Within DFT-PBE, Fe₆RuOsC₈ (R3, rhombohedral) (remark: doubtful: it includes the strain energy of another functional's geometry) is found to have a ΔH_mix relative to RuFe₃C₄ (R3) and OsFe₃C₄ (R3) of -0.290 meV/atom.